r2SCAN gives B1 NaI an isotropic shear modulus of 10.1 GPa, an isotropic Young's modulus of 25.3 GPa, an isotropic Poisson's ratio of 0.255, an elastic constant C11 of 35.6 GPa, an elastic constant C12 of 8.0 GPa and an elastic constant C13 of 8.0 GPa. Experiment gives NaI (Fm-3m) a shear modulus of 8.4 GPa, a Young's modulus of 22 GPa, a Poisson's ratio of 0.27 (polycrystal, 298 K), a C11 of 30.35 GPa (NaCl type, single crystal, 298 K) and a C12 of 8.8 GPa (NaCl structure, single crystal, 298 K, adiabatic, ultrasonic).
r²SCAN+D3 gives α-As2Te3 an isotropic shear modulus of 18.5 GPa, an isotropic Young's modulus of 44.7 GPa, an isotropic Poisson's ratio of 0.210, an elastic constant C11 of 39.3 GPa, an elastic constant C12 of 7.6 GPa and an elastic constant C13 of 7.9 GPa.